Simulation summary

| Formula | Space group | Case | Method | E_surf [J/m²] |
|---|---|---|---|---|
| (100)-oriented tetragonal MgNiSi surface | P4/nmm | 5.8 Å film | r²SCAN | 1.33 |